First-principles data

## rutile TiO2, H interstitial defect neighboring a H interstitial defect (H(i)–H(i)), charge +1, spin 1/2, about C1 symmetry, nucleus: Ti with 6 O at 1.99 to 2.04 Å, with the most spin
PBEsol on HSE06 geometries results
remark: not checked against measurements; this charge is never the stable one
nuclear quadrupole coupling constant CQ of ⁴⁷Ti: 8.25 MHz

## monoclinic HfO2 [P21/c], Ti on Hf's site next to a vacancy of O, charge -2, spin 1, on the O site with 4 Hf at a mean 2.20 Å, about C1 symmetry, nucleus: Ti with 6 O at 2.13 to 2.29 Å, part of the defect and with the most spin
r2SCAN on HSE06 geometries results
remark: not checked against measurements; the sign means little, as η is near 1
nuclear quadrupole coupling constant CQ of ⁴⁷Ti: 16.6 MHz

## tetragonal SrTiO3 [I4/mcm], Cu on Ti's site, charge -1, spin 1, about C1 symmetry, nucleus: Ti with 6 O at 1.91 to 2.01 Å, 3.9 Å from the atom with the most spin, mean of 3 alike
PBEsol on HSE06 geometries results
remark: not checked against measurements; some of the distortion may be the host's own
nuclear quadrupole coupling constant CQ of ⁴⁷Ti: -3.34 MHz

## beta-Si3N4, Ti on the Si site neighboring a N monovacancy (Ti(Si)–V(N)), charge -3, spin 1, on the N site with 3 Si at a mean 1.74 Å, about Cs symmetry, nucleus: Ti with 3 N at 2.02 to 2.11 Å and 2 Si at 2.48 Å, part of the defect and with the most spin
r2SCAN on HSE06 geometries results
remark: not checked against measurements; the ground state is unsure
nuclear quadrupole coupling constant CQ of ⁴⁷Ti: 40.9 MHz